DFT results

formula  space group  system  method  remark  result
MoTiCN  R3m  pressure: 7.5 GPa  DFT-r2SCAN  -  density of states within about 0.2 eV of the Fermi level 0.360 states/eV per atom; mean Fermi velocity 5.619 10⁵ m/s
GaAl$_5$Sb$_5$As  Cm  -  DFT-PBEsol  -  volume 27.9 Å³/atom
RhBr$_3$  C2/m  pressure: 1 GPa  HLE17  -  calculated smallest direct gap 1.696 eV
BaCuZnAl  R3m  -  DFT-HSE06  -  volume 24.7 Å³/atom
TlHSnF$_6$  P1  -  DFT-r2SCAN  -  mean electron mass 0.78 m_e
Cu$_3$In  Pm$\bar{3}$m  -  DFT (LDA)  -  volume 13.0 Å³/atom
MgAgPdZn  F-43m  on the lattice of MgRhPdZn  rSCAN  -  density of states within about 0.2 eV of the Fermi level 0.292 states/eV per atom; mean Fermi velocity 11.82 10⁵ m/s
FeSi  Pm$\bar{3}$m  -2% isotropic strain within the (111) plane  DFT-PBEsol  -  density of states within about 0.2 eV of the Fermi level 0.331 states/eV per atom; mean Fermi velocity 1.662 10⁵ m/s; energy relative to the unstrained cell 10.53 meV/atom; mean in-plane stress, positive in tension -8.829 GPa
Mg$_2$Ge$_2$PBi$_3$  C2  applied [001]–[010] shear of +4.5%  DFT-PBEsol  without LO-TO splitting  top optical phonon 343 cm-1
CdMgZnTe$_3$  Cc  -  DFT-HSE06  doubtful: it includes the strain energy of another functional's geometry  energy of mixing from CdZn2Te3 and CdMg2Te3 in the Cc structure 3.414 meV/atom
Zr$_3$S$_4$Te$_2$  P$\bar{3}$m1  pressure: 6 GPa  DFT (LDA)  -  lowest optical phonon at the zone centre (negative if imaginary) 35.25 cm⁻¹
KTaO$_3$  Pm$\bar{3}$m  applied [001]–[110] shear of +3.6%  DFT-PBEsol  -  energy relative to the unstrained cell 5.105 meV/atom; shear stress 3.591 GPa